First-principles data

With PBEsol on HSE06 geometries, we obtain for interstitial H next to interstitial H in monoclinic HfO2 in P21/c (charge -1, spin 1/2, about Ci symmetry, nucleus: Hf with 7 O at 2.04 to 2.25 Å, 4.39 Å from the atom with the most spin, mean of 2 alike) (remark: hardly checked against measurements for such a metal; this charge is never the stable one; the orbital term is left out, and may be large; the isotropic part lacks core polarization) an isotropic ¹⁷⁷Hf hyperfine coupling a of 20.1 MHz and an axial ¹⁷⁷Hf hyperfine coupling b (A∥ = a + 2b) of 0.45 MHz. Calculations on the (V_{O} + F_{O}) complex in HfZrO4 in No. 7 (polar orthorhombic phase, Hf and Zr in alternate (001) planes, charge 0, spin 1/2, on the O site with 2 Hf and 1 Zr at a mean 2.11 Å and the O site with 2 Hf and 2 Zr at a mean 2.19 Å, about C1 symmetry, nucleus: Hf with 5 O at 2.09 to 2.22 Å and 1 F at 2.19 Å, 3.21 Å from the atom with the most spin) with PBEsol on HSE06 geometries (remark: hardly checked against measurements for such a metal; the orbital term is left out, and may be large; the isotropic part lacks core polarization) yield an isotropic ¹⁷⁷Hf hyperfine coupling a of -9.19 MHz and an axial ¹⁷⁷Hf hyperfine coupling b (A∥ = a + 2b) of 5.42 MHz.